First-principles data

monoclinic TiCuAu3 (space group Cm) by r²SCAN => volumetric mass density 14.68 g/cc, energy relative to competing phases 44 meV atom⁻¹, cohesive energy Ec 4.04 eV atom⁻¹, DOS at EF 0.41 per eV per atom
Y4BiPdSe3 (space group R3m) by r²SCAN+rVV10 => volumetric mass density 6.90 g/cc, energy relative to competing phases 141 meV atom⁻¹, cohesive energy Ec 5.19 eV atom⁻¹, DOS at EF 0.48 per eV per atom
IrBe4Al (space group F-43m) by r²SCAN+rVV10 => volumetric mass density 7.53 g/cc, energy relative to competing phases -182 meV atom⁻¹, cohesive energy Ec 5.10 eV atom⁻¹
orthorhombic MgBe5As2Se3 (space group Imm2) by r²SCAN+rVV10 => volumetric mass density 3.96 g/cc, energy relative to competing phases 73 meV atom⁻¹, cohesive energy Ec 3.87 eV atom⁻¹
tetragonal CuPd4O5 (space group P4_2/m) by r²SCAN+U => volumetric mass density 7.78 g/cc, DOS at EF 0.121 per eV per atom
orthorhombic LaP3N6 (space group Pbca) by r²SCAN => volumetric mass density 3.94 g/cc, energy relative to competing phases -24 meV atom⁻¹, cohesive energy Ec 5.23 eV atom⁻¹
tetragonal CuNi3O4 (space group P4_122) by r²SCAN+U+rVV10 => volumetric mass density 6.88 g/cc, energy relative to competing phases 40 meV atom⁻¹
monoclinic RbNbO2F2 (space group Pc) by r²SCAN => volumetric mass density 4.32 g/cc, cohesive energy Ec 5.54 eV atom⁻¹
rhombohedral Y4Ni3HfO14 (space group R-3m) by r²SCAN+U => volumetric mass density 6.26 g/cc, energy relative to competing phases 65 meV atom⁻¹
triclinic Al9O12(NO2)F2 (space group P-1) by r²SCAN+rVV10 => volumetric mass density 3.52 g/cc, energy relative to competing phases 50 meV atom⁻¹, cohesive energy Ec 6.15 eV atom⁻¹
trigonal BiTiSbO6 (space group P312) by vdW-DF-cx => volumetric mass density 6.69 g/cc, energy relative to competing phases 20 meV atom⁻¹
cubic CsK2Sb (space group Fm-3m) by r²SCAN+rVV10 => volumetric mass density 3.54 g/cc, energy relative to competing phases -33 meV atom⁻¹, cohesive energy Ec 1.95 eV atom⁻¹
monoclinic Nb3O5F4 (space group C2/m) by r²SCAN+rVV10 => volumetric mass density 3.93 g/cc, energy relative to competing phases 21 meV atom⁻¹, cohesive energy Ec 6.29 eV atom⁻¹, DOS at EF 0.29 per eV per atom
hexagonal KCl (space group P6_3/mmc) by r²SCAN => volumetric mass density 1.98 g/cc, energy relative to competing phases 33 meV atom⁻¹, cohesive energy Ec 3.28 eV atom⁻¹; vs lab value: KCl (Fm-3m): density = 1.984 g/cm³ (single crystal, 293 K); KCl (NaCl structure, Fm-3m): cohesive energy = 3.35 eV per atom
LaTa2O6 (space group P4/mmm) by r²SCAN => volumetric mass density 7.91 g/cc, energy relative to competing phases 39 meV atom⁻¹, cohesive energy Ec 7.35 eV atom⁻¹, DOS at EF 0.36 per eV per atom
1T-SnS2 by r²SCAN => volumetric mass density 4.14 g/cc, energy relative to competing phases -82 meV atom⁻¹, cohesive energy Ec 3.55 eV atom⁻¹; vs lab value: density = 4.49 g/cm³, cohesive energy = 3.49 eV per atom (heats of formation)
monoclinic NaNb3O6F3 (space group C2) by r²SCAN => volumetric mass density 4.15 g/cc, cohesive energy Ec 6.08 eV atom⁻¹, DOS at EF 0.195 per eV per atom
rhombohedral TlNdS2 (space group R-3m) by r²SCAN+rVV10 => volumetric mass density 6.19 g/cc, energy relative to competing phases -10 meV atom⁻¹
Sc3MgAl7Ge (space group Pmmm) by r²SCAN => volumetric mass density 3.35 g/cc, energy relative to competing phases 61 meV atom⁻¹, cohesive energy Ec 4.02 eV atom⁻¹, DOS at EF 0.35 per eV per atom
trigonal Mg4HfN4 (space group P-3m1) by r²SCAN => volumetric mass density 4.90 g/cc, energy relative to competing phases 252 meV atom⁻¹, cohesive energy Ec 4.60 eV atom⁻¹, DOS at EF 0.25 per eV per atom
monoclinic Mg2Ni3O6 (space group C2) by r²SCAN+U => volumetric mass density 5.05 g/cc, energy relative to competing phases 81 meV atom⁻¹
rhombohedral BeAlAsTe (space group R3m) by r²SCAN => volumetric mass density 4.33 g/cc, energy relative to competing phases 17 meV atom⁻¹
rhombohedral MgGa2As2Se4 (space group R-3m) by r²SCAN+rVV10 => volumetric mass density 4.86 g/cc, energy relative to competing phases 32 meV atom⁻¹, cohesive energy Ec 3.44 eV atom⁻¹
monoclinic Gd3AsO3 (space group C2/m) by r²SCAN => volumetric mass density 7.73 g/cc, energy relative to competing phases 55 meV atom⁻¹, cohesive energy Ec 6.45 eV atom⁻¹
monoclinic BaSeF (space group C2/m) by r²SCAN => volumetric mass density 5.13 g/cc, energy relative to competing phases 84 meV atom⁻¹, cohesive energy Ec 4.63 eV atom⁻¹, DOS at EF 0.09 per eV per atom
ScPb6As7 (space group R-3) by revTPSS => volumetric mass density 8.45 g/cc, DOS at EF 0.52 per eV per atom
monoclinic HgS2 (space group C2/c) by r²SCAN => volumetric mass density 5.64 g/cc, energy relative to competing phases 119 meV atom⁻¹, cohesive energy Ec 2.16 eV atom⁻¹
tetragonal MgRu (space group P4/mmm), nonmagnetic calculation by r²SCAN => volumetric mass density 6.82 g/cc, cohesive energy Ec 3.75 eV atom⁻¹, DOS at EF 1.408 per eV per atom
orthorhombic Sr3Ta2Si2N8 (space group Pca2_1) by r²SCAN => volumetric mass density 5.59 g/cc, energy relative to competing phases 5 meV atom⁻¹, cohesive energy Ec 5.95 eV atom⁻¹
rhombohedral Pd2Pb5Te2 (space group R-3m) by r²SCAN+rVV10 => volumetric mass density 9.74 g/cc, energy relative to competing phases 132 meV atom⁻¹, cohesive energy Ec 3.47 eV atom⁻¹, DOS at EF 0.42 per eV per atom
SbTeI (space group C2/m) by r²SCAN+D4 => volumetric mass density 5.74 g/cc, energy relative to competing phases -24 meV atom⁻¹; vs lab value: SbTeI (orthorhombic): density = 5.96 g/cm³ (X-ray density)
hexagonal MnTiS2 (space group P-6m2) by r²SCAN => volumetric mass density 4.37 g/cc, energy relative to competing phases 147 meV atom⁻¹, cohesive energy Ec 4.69 eV atom⁻¹, DOS at EF 0.20 per eV per atom